{"formula": "ordered Zr0.5Ti0.5Te2", "sg": "C2/m", "xc": "rev-vdW-DF2", "mean density of states in a window of roughly ±0.4 eV centred on E_F [states/eV per atom]": 0.455}